## Sr2Pt4GaAl3 (space group P-4m2, tetragonal), neutral aluminum vacancy defect (5-fold site), pure-element reservoirs, 30-atom supercell
PET-MAD-S 1.6 (machine-learned potential) results
formation energy: 2.12 eV

## tungsten digermanide (WGe2) (space group I4/mmm, tetragonal), gold-on-tungsten substitution, 1 of 9 replaced
SOGGA11 results
substitutional energy: 1.84 eV